Simulation summary

formula; symmetry; functional; mean atomic volume [Å^3/atom]
Ag1 At1; No. 225; r²SCAN+rVV10; 30.1
Ge1 In2; No. 119; r²SCAN; 25.3
Ti3RuGa2Ge3; P21/c; r²SCAN; 16.1
TlPr2MnTe5; P-1; r²SCAN; 33.0